When Ru diffusing by the vacancy mechanism in VN (P-6m2) (N-site species + V_N pair, chemical-potential range cut off by elemental precipitation or spontaneous vacancies, stability against other compounds not imposed) is calculated with RPBE on r2SCAN geometries (remark: the same calculation in r2SCAN missed its lab check; an upper bound; a lower path may be missing; diffusion in real samples may be far faster), the diffusion activation energy at the equilibrium vacancy concentration under V-rich conditions is 2.99 eV and the diffusion activation energy at the equilibrium vacancy concentration under N-rich conditions is 4.94 eV. We ran PBE0-D3(BJ)//ωB97X-D3(BJ) on the gas-phase dissociative electron attachment e⁻ + Pd(acac) → Pd + acac⁻ (acac: acetylacetonato) (remark: not checked against measurements) and found that its thermochemical threshold Eth(0 K) is -0.06 eV. We ran r2SCAN on r2SCAN+rVV10 geometries on a Cl atom (bonded to Zr, and to Hf of the surface; Cl-Zr 2.57 Å, Cl-surface Hf 2.62 Å) of intact adsorbed ZrCl4 on a-HfO2 (6.7 OH/nm²) (coverage = 0.84/nm2) (remark: one small patch, and a learned potential made the glass; a bond of the surface opens) and found that its Q_Bader of Cl (ground state) is -0.68 e, its Bader atomic charge q(Cl) in the core-hole final state, hole charge counted is 0.03 e and its core-hole-induced increase in the adsorbate's Bader electron count (overestimates CT) is 0.20. We ran rev-vdW-DF2 on the band of the C-C stretch of CH bonded to two C and Hf (mixed with the bend of CH bonded to two C and Hf; the highest in wavenumber of 3 such; one mode per cell) at the reacting site after the step N-H* + Hf(MeCp)2Me(OMe) → N-Hf(MeCp)2(OMe)* + CH4 on β-Si3N4(0001) covered with NH2 (6.0 nm⁻²) and NH (6.0 nm⁻²) (1.5 nm² surface cell) (remark: not checked against measurements; the product may have lower forms) and found that its surface-normal component of the infrared intensity per cell is 3.4 km/mol. We ran optB88-vdW//rev-vdW-DF2 on incoming F atom adsorbed on Mo(110) with 10.7 C per nm² already on the surface (supercell area of 1.12 nm²) (remark: the same calculation in rev-vdW-DF2 missed its lab check on clean surfaces; the surface itself rearranges; the layer rearranges into a lower form than its reference; may include a further rebuilding of the surface) and found that its adsorption energy E_ads (negative = bound) is -5.66 eV and its change in adsorbate binding energy from the clean surface (positive = weakened, negative = strengthened) is -0.48 eV. When SiHF3 adsorbed on the Si-terminated (112) surface of tetragonal MoSi2 is calculated with detailed balance with unit sticking on rev-vdW-DF2 (remark: this method missed its lab check on binding energies), the log₁₀ of the desorption rate coefficient in s⁻¹ at 200 °C is 13.1, the log₁₀ of the desorption rate coefficient in s⁻¹ at 300 °C is 13.4 and the log₁₀ of the desorption rate coefficient in s⁻¹ at 400 °C is 13.5. We ran PBEsol on r2SCAN geometries on interstitial Al in amorphous Na2Si2O5 (charge state +3, averaged over cells) (remark: not checked against measurements; a learned potential made the glass; a lower path may be missing) and found that its barrier for 10 Å migration out of its deepest site is 3.40 eV. We ran LAK with a full core hole on r2SCAN geometries on an O atom (neighbours Ga at 1.88 Å (which has 4 O), Zn at 1.92 Å (4 O), Zn at 1.95 Å (4 O)) in amorphous 1:2:1 indium-gallium-zinc oxide (no defects, quench #4, broadening = 1 eV, energy calibrated to expt. ZnO peak) (remark: such values missed their lab check; a learned potential made the glass) and found that its O K-edge XANES onset energy at σ = 0.25 Mb is 531.85 eV, its intensity-weighted mean energy of the O K-edge absorption (528–548 eV) is 538.69 eV, its O K-edge XAS peak position (1st of 2 peaks) is 533.5 eV and its O K-edge photoabsorption peak location (no. 2 of 2) is 539.7 eV.